DFT-PBE gives gold substituting for magnesium ($\mathrm{Au_{Mg}}$) in ZnMgO$_2$ (P$\bar{4}$m2, No. 115) (doped at 1 in 8, biaxially strained by +2% in the (001) plane) a substitutional energy of 6.8 eV.
DFT-PBE predicts that manganese substituting for copper ($\mathrm{Mn_{Cu}}$) in BiCo$_2$CuO$_4$ (P$\bar{1}$, No. 2) (1/4 substitution) (remark: doubtful: it includes the strain energy of another functional's geometry) has a substitutional energy of -0.7 eV.
optB88-vdW predicts that a substitutional sulfur impurity ($\mathrm{S_{Se}}$) in selenium (Se) (Pm$\bar{3}$m, No. 221) (1/64 substitution) (remark: doubtful: it includes the strain energy of another functional's geometry) has a substitutional energy of 0.2 eV.
PBE+D3(BJ) predicts that Ge substituting for Ga in GaS (R-3m) (under +2.4% of biaxial strain in the (0001) plane, 1 in 14) has a substitutional energy of 1.8 eV.